First-principles data

r²SCAN+rVV10 gives triclinic Mo3Na4O14W (space group P1, triclinic) a mean refractive index change per unit pressure of 16.93 10⁻³ per GPa, a maximum stress-optic coefficient of 40.4 per TPa, a largest longitudinal-mode acousto-optic figure of merit of 65.35 10⁻¹⁵ s³/kg and a maximum Brillouin figure of merit n⁷p²/(ρv) of 1403.1 10⁻⁹ m² s/kg.